When a (11-20)-oriented surface of wurtzite zinc(II) selenide (d_slab = 6.0 Å) is calculated with LDA, the surface energy γ is 0.57 J/m². In the lab, ZnSe (F-43m) shows a surface energy of 0.6 J/m² ((110) face, fracture energy, fracture experiments).

When a (10-10)-oriented surface of 2H-GaCuO2 (P63/mmc, #194) (d_slab = 13.1 Å) is calculated with PBE+U (remark: doubtful: it includes the strain energy of another functional's geometry), the surface energy γ is 0.74 J/m².

We ran revTPSS on a (1 0 0)-oriented surface of tetragonal lead(II) bromide (P42/mnm, #136) (d_slab = 17.6 Å) (remark: doubtful: it includes the strain energy of another functional's geometry) and found that its surface energy γ is 0.12 J/m².

We ran RPBE on a (0 0 1)-oriented surface of rock-salt barium monoxide (d_slab = 8.4 Å) and found that its surface energy γ is 0.28 J/m².

We ran LDA on a (1 1 0)-oriented surface of tetragonal CoCuAl2 (P4/mmm, #123) (d_slab = 10.2 Å) (remark: doubtful: it includes the strain energy of another functional's geometry) and found that its surface energy γ is 2.09 J/m².

We ran r2SCAN on the (010) surface of CaMgSi (Pnma) (6.6 Å film) (remark: doubtful: it includes the strain energy of another functional's geometry) and found that its surface energy γ is 1.12 J/m².

When a (0 1 0)-oriented surface of monoclinic ScAl5N6 (C2/m, #12) (d_slab = 13.2 Å) is calculated with r2SCAN, the surface energy γ is 3.71 J/m².

We ran LDA on a (1 1 0)-oriented surface of CsCl-type MnRh (d_slab = 8.4 Å) and found that its surface energy γ is 2.40 J/m².

We ran r2SCAN on a (1 1 0)-oriented surface of rock-salt strontia (d_slab = 7.2 Å) (remark: doubtful: it includes the strain energy of another functional's geometry) and found that its surface energy γ is 1.27 J/m².

We ran MACE-MPA-0 (machine-learned potential) on the (11-20) surface of Sr2N (R-3m) (9.5 Å film) and found that its surface energy γ is 0.59 J/m².

We ran PBE on a (1 0 0)-oriented surface of orthorhombic ordered RuP0.5Sb0.5 (Pmn21, #31) (d_slab = 7.9 Å) and found that its surface energy γ is 1.16 J/m².

When the (11-20) surface of Al2PSb (R3m) (6.2 Å film) is calculated with PBEsol, the surface energy γ is 0.71 J/m².